First-principles data

r2SCAN with half a core hole run on amorphous InGaZnO_x (In/Ga/Zn molar ratio 3/1/1), O atom (neighbours Ga at 1.94 Å (which has 4 O), In at 2.07 Å (4 O), In at 2.19 Å (6 O), In at 2.30 Å (6 O)), defect-free, quenched sample 2, 1 eV broadening, energy scale calibrated to ZnO's measured peak (remark: such values missed their lab check; a learned potential made the glass) finished: oxygen K-edge photoabsorption onset (defined by σ reaching 0.25 Mb) = 531.93 eV, spectral centroid Ec of the oxygen K-edge absorption in the range 528 to 548 eV = 538.55 eV, energy of the 1st of 2 peaks in the oxygen K-edge X-ray absorption spectrum = 534.8 eV, energy position of oxygen K-edge XANES peak 2 of 2 = 537.9 eV
LAK with a full core hole on r2SCAN geometries run on a-InGaZnO4 model prepared by cooling at 3 K/ps, O atom (neighbours Zn at 1.92 Å (which has 4 O), Zn at 1.95 Å (5 O), In at 2.33 Å (5 O)), defect-free, quenched sample 2, 1 eV broadening, energy scale calibrated to ZnO's measured peak (remark: such values missed their lab check; a learned potential made the glass) finished: oxygen K-edge photoabsorption onset (defined by σ reaching 0.25 Mb) = 531.07 eV, spectral centroid Ec of the oxygen K-edge absorption in the range 528 to 548 eV = 538.47 eV, energy of the 1st of 3 peaks in the oxygen K-edge X-ray absorption spectrum = 532.7 eV, energy position of oxygen K-edge XANES peak 2 of 3 = 539.1 eV, energy of the 3rd of 3 peaks in the O K-edge XAS spectrum = 543.8 eV
r2SCAN with half a core hole run on amorphous In-Ga-O with In:Ga = 1:1, O atom (of a hydroxyl; neighbours In at 2.13 Å (which has 6 O), In at 2.16 Å (5 O), Ga at 2.28 Å (6 O); H at 0.985 Å; 0.99 Å from the defect) at interstitial H (charge +1; as a hydroxyl; nearest metals In at 2.6 Å, Ga at 2.8 Å, In at 2.8 Å, Ga at 3.0 Å and Ga at 3.0 Å), 1 eV broadening, energy scale calibrated to ZnO's measured peak (remark: such values missed their lab check; a learned potential made the glass) finished: oxygen K-edge photoabsorption onset (defined by σ reaching 0.25 Mb) = 533.37 eV, spectral centroid Ec of the oxygen K-edge absorption in the range 528 to 548 eV = 540.36 eV, energy of the 1st of 2 peaks in the oxygen K-edge X-ray absorption spectrum = 534.6 eV, energy position of oxygen K-edge XANES peak 2 of 2 = 540.8 eV
r2SCAN with a full core hole run on amorphous InGaZnO_x (In/Ga/Zn molar ratio 1/3/2), O atom (neighbours Ga at 1.86 Å (which has 4 O), Ga at 1.88 Å (4 O), Zn at 1.95 Å (4 O); 2.39 Å from the defect) at an O vacancy (charge 0; the missing O was bonded to 2 In, 1 Ga and 1 Zn; nearest metals In at 1.8 Å, In at 1.9 Å, Ga at 2.2 Å, Zn at 2.5 Å and Ga at 3.6 Å), 1 eV broadening, energy scale calibrated to ZnO's measured peak (remark: such values missed their lab check; a learned potential made the glass) finished: oxygen K-edge photoabsorption onset (defined by σ reaching 0.25 Mb) = 532.61 eV, spectral centroid Ec of the oxygen K-edge absorption in the range 528 to 548 eV = 538.93 eV, energy of the 1st of 3 peaks in the oxygen K-edge X-ray absorption spectrum = 534.2 eV, energy position of oxygen K-edge XANES peak 2 of 3 = 540.1 eV, energy of the 3rd of 3 peaks in the O K-edge XAS spectrum = 542.4 eV
LAK with a full core hole on r2SCAN geometries run on amorphous InGaZnO_x (In/Ga/Zn molar ratio 2/1/2), O atom (neighbours Ga at 1.80 Å (which has 4 O), Zn at 1.91 Å (4 O), Zn at 1.94 Å (4 O); 3.54 Å from the defect) at an O vacancy (charge +2; the missing O was bonded to 1 In and 3 Zn; nearest metals Zn at 1.8 Å, Zn at 2.7 Å, In at 3.1 Å, Zn at 3.5 Å and Ga at 3.6 Å), 1 eV broadening, energy scale calibrated to ZnO's measured peak (remark: such values missed their lab check; a learned potential made the glass; includes a lasting rearrangement of the glass) finished: oxygen K-edge photoabsorption onset (defined by σ reaching 0.25 Mb) = 531.93 eV, spectral centroid Ec of the oxygen K-edge absorption in the range 528 to 548 eV = 538.59 eV, energy of the 1st of 3 peaks in the oxygen K-edge X-ray absorption spectrum = 534.7 eV, energy position of oxygen K-edge XANES peak 2 of 3 = 535.9 eV, energy of the 3rd of 3 peaks in the O K-edge XAS spectrum = 542.1 eV
LAK with a full core hole on r2SCAN geometries run on amorphous InGaZnO_x (In/Ga/Zn molar ratio 1/1/4), O atom (neighbours Ga at 1.90 Å (which has 4 O), Zn at 1.94 Å (4 O), Zn at 1.98 Å (3 O), Zn at 2.06 Å (4 O); 3.45 Å from the defect) at an O vacancy (charge 0; the missing O was bonded to 4 Zn; nearest metals Zn at 1.5 Å, Zn at 1.8 Å, Zn at 1.9 Å, Zn at 2.8 Å and Zn at 3.3 Å), 1 eV broadening, energy scale calibrated to ZnO's measured peak (remark: such values missed their lab check; a learned potential made the glass) finished: oxygen K-edge photoabsorption onset (defined by σ reaching 0.25 Mb) = 532.33 eV, spectral centroid Ec of the oxygen K-edge absorption in the range 528 to 548 eV = 538.62 eV, O K-edge absorption peak energy (single peak) = 537.2 eV
r2SCAN with a full core hole run on glassy In2O3, O atom (neighbours In at 2.08 Å (which has 5 O), In at 2.20 Å (6 O), In at 2.29 Å (5 O), In at 2.33 Å (6 O)), defect-free, quenched sample 1, rearranged to a lower form, 1 eV broadening, energy scale calibrated to ZnO's measured peak (remark: such values missed their lab check; a learned potential made the glass) finished: oxygen K-edge photoabsorption onset (defined by σ reaching 0.25 Mb) = 531.71 eV, spectral centroid Ec of the oxygen K-edge absorption in the range 528 to 548 eV = 538.02 eV, energy of the 1st of 3 peaks in the oxygen K-edge X-ray absorption spectrum = 533.5 eV, energy position of oxygen K-edge XANES peak 2 of 3 = 537.7 eV, energy of the 3rd of 3 peaks in the O K-edge XAS spectrum = 545.3 eV
r2SCAN with half a core hole run on amorphous In-Ga-Zn oxide (In:Ga:Zn = 10:1:1), O atom (of a hydroxyl; neighbours Zn at 2.12 Å (which has 4 O), In at 2.19 Å (5 O), In at 2.20 Å (6 O); H at 0.982 Å; 0.98 Å from the defect) at interstitial H (charge +1; as a hydroxyl; nearest metals In at 2.5 Å, In at 2.6 Å, Zn at 2.8 Å, In at 3.1 Å and Ga at 3.3 Å), 1 eV broadening, energy scale calibrated to ZnO's measured peak (remark: such values missed their lab check; a learned potential made the glass) finished: oxygen K-edge photoabsorption onset (defined by σ reaching 0.25 Mb) = 533.73 eV, spectral centroid Ec of the oxygen K-edge absorption in the range 528 to 548 eV = 539.72 eV, energy of the 1st of 3 peaks in the oxygen K-edge X-ray absorption spectrum = 535.2 eV, energy position of oxygen K-edge XANES peak 2 of 3 = 538.3 eV, energy of the 3rd of 3 peaks in the O K-edge XAS spectrum = 540.1 eV